First-principles data

At the B2GP-PLYP-D3(BJ)//ωB97X-D3(BJ) level, gaseous SnHEt (name: ethylhydridotin) (remark: not checked against measurements) shows an ionization energy without geometry relaxation of 8.20 eV, an adiabatic ionisation energy of 7.84 eV, a vertical first electron affinity of 0.86 eV, an adiabatic electron affinity of 0.94 eV and an anion VDE of 0.95 eV.

At the r²SCAN level, monoclinic (P21/c) Hf0.5Zr0.5O2 with La on 12.5% of the cation sites and compensating vacancies on 3.12% of the O sites (clamped to the polar phase's (001) plane at 0% biaxial strain, in its own lowest orientation, one quasi-random Hf14Zr14La4O62 cell) (remark: not checked against measurements) shows a mean static relative permittivity at constant strain of 20.1, a clamped static out-of-plane κ for the long axis along the film normal and the 2-fold axis in the film plane of 17.6, an average ion-clamped dielectric constant ε∞ of 4.64, a lowest principal static dielectric constant at constant strain of 17.3, an intermediate principal value of the clamped static dielectric tensor of 21.1 and a highest principal static k value at fixed strain of 21.8.

According to GGA-PBEsol, titanium-doped HfO₂ in the polar Pca2_1 phase, Ti on 6.25% of cation sites (one Hf₃₀Ti₂O₆₄ quasi-random supercell as a single-domain (111) film, equibiaxial strain of -3%, Voigt axes set with 1 on the long axis and 3 on the polarization vector counted from the fluorite structure) (remark: not checked against measurements) has a clamped-film piezoelectric coefficient d33,f along the film normal of -2.50 pm/V.

According to HSE06 (relaxed in HSE06), interstitial hydrogen in amorphous indium gallium oxide (In:Ga = 1:5) (sample #2 (180 atoms), Fermi level at the CBM, relative to ½H₂) (remark: a learned potential made the glass; not checked against measurements) has an E_form (q = +1, most stable site) of -0.45 eV and an E_form at the most stable site (q = -1, hydride only for q = -1) of 0.35 eV.

At the HSE06 ΔSCF on r2SCAN+rVV10 geometries level, an F atom (bonded to Ga of the surface; accepting an H bond from O) of reacted NF3 (split into FNO (with O from the slab, with no bond to the surface), F (on Ga and Zn) and F (on Ga)) on amorphous InGaZnO4 with 6.9 OH per nm² (coverage 0.86 per nm²) (remark: not checked against measurements; one small patch, and a learned potential made the glass; the surface is metastable, as it has a lower form; other products may be lower) shows a F 1s binding energy shift relative to F bonded to N in gas-phase NF₃ of -5.69 eV.

At the r2SCAN+rVV10 level, a surface Al atom (bonded to 3 O and F, and to Cl of the adsorbate; 3.0 Å below the adsorbate-free surface's top heavy atom) beside reacted HfCl4 (split into Cl3Hf (on F and O) and Cl (on Al)) on amorphous Al₂O₃ with a surface fluorine density of 7.2 nm⁻² (adsorption density 0.90 nm⁻²) (remark: one small patch, and a learned potential made the glass; the surface is metastable, as it has a lower form; other products may be lower) shows a minimum Al–O bond length of 1.76 angstrom, a maximum Al–O bond length of 1.83 angstrom, an Al-F bond distance of 1.94 angstrom and a bond length between surface Al and adsorbate Cl of 2.25 angstrom.

According to HSE06, oxygen vacancy in amorphous mixed Ga–Zn oxide, metal ratio Ga:Zn = 1:5 (28 potential electron traps sampled, Fermi level at the conduction band bottom) (remark: a learned potential made the glass; not checked against measurements) has a percentage of sites whose stable charge state is 0 of 89 % and a percentage of sites whose stable charge state is +2 of 11 %.

At the HSE06 (partly with r2SCAN force constants) + T-matrix level, an As-on-B substitution (AsB) in c-BN (charge state q = 0) (remark: not checked against measurements; from a small supercell, whose images affect the defect strongly) shows a resonant frequency of phonon–defect scattering of 7.0 THz.

At the r2SCAN+rVV10 level, the reaction Si-O + HF → Si-F + H-O of one molecule with one Si-O bond in Si₄₂C₁₀O₆₄ model of amorphous silicon oxycarbide containing 9 at.% carbon and no hydrogen (one scissile bond of 1.67 Å selected for a low-lying transition state, with 4 O around the target Si and 2 Si around the leaving O, whose other bond is at 133° to it) (remark: not checked against measurements; the glass is a bond-switching model) shows a pre-reaction complex (PRC) formation energy from the free gas molecule and the empty glass host of -0.55 eV.

At the B2GP-PLYP-D3(BJ)//ωB97X-D3(BJ) level, the gas-phase dissociative electron attachment e⁻ + Si(nPr) → Si⁻ + nPr (remark: not checked against measurements) shows a thermochemical threshold at 0 K of 1.52 eV.

At the r2SCAN-D4//ωB97X-D3(BJ) level, the gas-phase reaction Al(CH3)3 + cyclo[OSiH2OSiH2OSiH2OSiH2] → Al(OSiH2OSiH2OSiH2OSiH2CH3)(CH3)2 (second reactant: a molecular model of a siloxane ring of four Si; surface modeled: silica) (remark: not checked against measurements) shows an activation enthalpy at 298 K relative to the separated reactants on the singlet surface of 15.4 kJ/mol.

According to LAK + Boltzmann transport with a constant relaxation time, BaMgGe (P4/nmm) (r2SCAN-relaxed structure) (remark: the same calculation in r2SCAN missed its lab check on Hall coefficients for a constant mean free path; its Fermi surface is small, so slight doping could change this greatly; the mean Hall coefficient's sign depends on the scattering that is assumed; so anisotropic that a polycrystal's value can lie far from the mean) has a normal Hall coefficient at 295 K (low field along a, negative for n-type conduction) of -21.9 ×10⁻¹⁰ m³/C, an initial slope dρ_H/dB of the ordinary Hall resistivity at 295 K for B ∥ c (negative if electron-like) of -36.5 ×10⁻¹⁰ m³/C and a low-field ordinary Hall constant at 295 K, averaged over field directions (positive if hole-like) of -26.8 ×10⁻¹⁰ m³/C.

According to rev-vdW-DF2, the reaction Ru(C2H5)Cp(CO)* → Ru(C2H5)(CO)* + (Cp)* on Ru(0001) (remark: this method puts whole depositions too far uphill) has a ΔEr (each adsorbed species calculated separately) of -0.72 eV.

At the HSE06 ΔSCF on r2SCAN+rVV10 geometries level, an N atom (in C12H31N4W; bonded to 2 C and W) of reacted W(NtBu)2(NMe2)2 (turned into C12H31N4W (with H from the slab, on O)) on α-SiO₂(0001) (quartz) with 9.7 geminal Si–OH groups per nm² (adsorption density 0.70 nm⁻²) (remark: not checked against measurements; other products may be lower) shows a core-level N 1s binding-energy shift (relative to N bonded to 2 C and W in gaseous W(NtBu)2(NMe2)2) of -0.43 eV.

At the r2SCAN+rVV10 level, Al-doped Ir(111) with 0.25 ML Al substituted in the surface layer (remark: the added element's arrangement is assumed) shows a d-band center of surface-layer Ir relative to the Fermi level of -2.10 eV.

At the r2SCAN+rVV10 on rescaled rev-vdW-DF2 geometries level, a single Ti-for-Si substitution 0.3 Å under the mixed Ni–Si termination of NiSi(111) (b < a < c setting, Ti relaxes off-site) (remark: the same calculation in rev-vdW-DF2 missed its lab check on pure metals) shows a substitution energy E_sub (Ti on the Si site, elemental solid reference states) of -0.05 eV and a segregation energy E_seg with respect to the same type of site at a depth of 4.9 Å (negative if this site is favoured) of -0.57 eV.